DFT results

Compound & Symmetry & Case & Functional & Remark & Result & experimental value \\
\hline
Co3Nb3GeSi2 & #174 & - & PET-OMat-S (machine-learned potential) & - & Hill shear modulus 90.81 GPa; VRH-averaged elastic modulus E 235.6 GPa; C11 299.6 GPa; C12 122.4 GPa; C13 159.4 GPa; C33 261.1 GPa & - \\
Cd2GeTe4 & I-42m & - & MACE-MPA-0 (machine-learned potential) & - & Hill shear modulus 10.24 GPa; VRH-averaged elastic modulus E 26.04 GPa; C11 29.60 GPa; C12 11.20 GPa; C13 15.83 GPa; C33 26.30 GPa & - \\
Mg2SnTe4 & I-42m & - & SevenNet-l3i5+D3(BJ) (machine-learned potential) & doubtful: it relaxed to a cell whose proportions differ from the given one's by over 8% & Hill shear modulus 9.30 GPa; VRH-averaged elastic modulus E 23.59 GPa; C11 17.31 GPa; C12 11.86 GPa; C13 21.68 GPa; C33 50.14 GPa & - \\
intermetallic Fe6Cu3PdIr2 & #123 & - & PET-OMat-S (machine-learned potential) & - & Hill shear modulus 84.09 GPa; VRH-averaged elastic modulus E 213.6 GPa; C11 300.0 GPa; C12 51.69 GPa; C13 121.6 GPa; C33 204.6 GPa & - \\
calcium silver bismuth selenide (Ca2AgBiSe4) & #10 & - & PET-MAD-S 1.6 (machine-learned potential) & - & Hill shear modulus 26.54 GPa; VRH-averaged elastic modulus E 68.52 GPa; VRH Poisson's ratio 0.291; aggregate compressional wave velocity VP 3.967 km/s; vt (polycrystal) 2.154 km/s; elastic Debye temperature θD 241.9 K & - \\
barium selenide (Ba4Se3) & #12 & same cell size and shape as Sr4Se3 & PET-OMat-S (machine-learned potential) & - & Hill shear modulus 12.12 GPa; VRH-averaged elastic modulus E 33.04 GPa; VRH Poisson's ratio 0.364; aggregate compressional wave velocity VP 3.272 km/s; vt (polycrystal) 1.515 km/s; elastic Debye temperature θD 154.8 K & - \\
PtGeO & Pca21 & - & r2SCAN & - & Hill shear modulus 71.93 GPa; VRH-averaged elastic modulus E 188.2 GPa; VRH Poisson's ratio 0.308; aggregate compressional wave velocity VP 4.804 km/s; vt (polycrystal) 2.529 km/s & - \\
CoNi2Cu3Sn6 & P3m1 & - & MACE-MPA-0 (machine-learned potential) & - & Hill shear modulus 35.17 GPa; VRH-averaged elastic modulus E 93.32 GPa; C11 128.1 GPa; C12 80.94 GPa; C13 60.96 GPa; C33 146.1 GPa & - \\
HgCu2SiSeS2Te & #8 & - & PBEsol & - & Hill shear modulus 24.58 GPa; VRH-averaged elastic modulus E 65.89 GPa; VRH Poisson's ratio 0.341; aggregate compressional wave velocity VP 4.109 km/s; vt (polycrystal) 2.020 km/s & - \\
gold silver phosphide (Au2Ag6P) & #71 & - & PET-OMAD-S (machine-learned potential) & - & Hill shear modulus 29.52 GPa; VRH-averaged elastic modulus E 81.94 GPa; VRH Poisson's ratio 0.388; aggregate compressional wave velocity VP 3.667 km/s; vt (polycrystal) 1.570 km/s; elastic Debye temperature θD 207.4 K & - \\
CuSbTe2 & Cmmm & - & PET-MAD-S 1.6 (machine-learned potential) & - & Hill shear modulus 30.62 GPa; VRH-averaged elastic modulus E 78.41 GPa; VRH Poisson's ratio 0.280; aggregate compressional wave velocity VP 3.749 km/s; vt (polycrystal) 2.071 km/s; elastic Debye temperature θD 233.1 K & CuSbTe2 (phase not stated): Debye temperature = 175 K \\
intermetallic Pt5Ni7 & #47 & - & MACE-MPA-0 (machine-learned potential) & - & Hill shear modulus 82.07 GPa; VRH-averaged elastic modulus E 219.1 GPa; energy relative to the P2 phase 0.51 meV/atom; VRH Poisson's ratio 0.335; aggregate compressional wave velocity VP 4.756 km/s; vt (polycrystal) 2.369 km/s & - \\
intermetallic TaW6 & #12 & - & GFN1-xTB (tight binding) & - & Hill shear modulus 153.3 GPa; VRH-averaged elastic modulus E 394.6 GPa; VRH Poisson's ratio 0.287; aggregate compressional wave velocity VP 5.315 km/s; vt (polycrystal) 2.903 km/s; elastic Debye temperature θD 376.7 K & - \\
calcium gallium fluoride (CaGaF5) & #71 & - & MACE-MPA-0 (machine-learned potential) & - & Hill shear modulus 33.28 GPa; VRH-averaged elastic modulus E 86.60 GPa; VRH Poisson's ratio 0.301; aggregate compressional wave velocity VP 6.006 km/s; vt (polycrystal) 3.205 km/s; elastic Debye temperature θD 432.3 K & - \\
AgCaTeF & #129 & - & PET-MAD-S 1.6 (machine-learned potential) & - & Hill shear modulus 24.19 GPa; VRH-averaged elastic modulus E 63.73 GPa; C11 100.6 GPa; C12 38.97 GPa; C13 43.51 GPa; C33 73.95 GPa & - \\
In8N7Sb & #115 & - & PBEsol & - & Hill shear modulus 40.23 GPa; VRH-averaged elastic modulus E 107.7 GPa; C11 172.8 GPa; C12 66.93 GPa; C13 94.76 GPa; C33 139.3 GPa & - \\